Computed values

Task: estimate the r2SCAN+rVV10 result for La<sub>4</sub>GeI<sub>5</sub> in C2/m, No. 12.
Answer: theoretical density 5.48 g/cc, ΔE vs. competing phases 10 meV per atom, crystal binding energy relative to isolated atoms 4.37 eV per atom and density of states at the Fermi level 0.50 per eV per atom

Task: estimate the DFT (r2SCAN) result for NaGaOSe in P63/m.
Answer: cell volume per atom 26.5 Å³/atom

Q: What does DFT (r2SCAN) give for BeAl<sub>3</sub> in Pm-3m, No. 221?
A: The cell volume per atom is 14.2 Å³/atom.

Q: What does DFT (r2SCAN) give for BaPt<sub>2</sub>Ge<sub>2</sub> in P4/nmm, No. 129?
A: The magnetization M is 0.00 Bohr magnetons per atom.

Task: estimate the DFT (r2SCAN) result for YMg<sub>2</sub>SbO<sub>6</sub> in R3, No. 146.
Answer: theoretical density 5.05 g/cc, ΔE vs. competing phases 38 meV per atom and crystal binding energy relative to isolated atoms 5.45 eV per atom

Task: estimate the DFT (r2SCAN) result for MgPdSn in Pnma.
Answer: width of the spectral range with hyperbolic behavior 0.00 eV, C* 33, lightness L* 82, color coordinate a* 2, b* 33 and lowest of the three principal plasma energies 4.78 eV

Q: What does DFT (r2SCAN) give for Na<sub>3</sub>Ga<sub>5</sub>S<sub>6</sub> in C2/m, No. 12?
A: The cell volume per atom is 21.6 Å³/atom.

Task: estimate the DFT (r2SCAN) result for CsCl-type LiPd.
Answer: ΔH<sub>f</sub> -0.39 eV per atom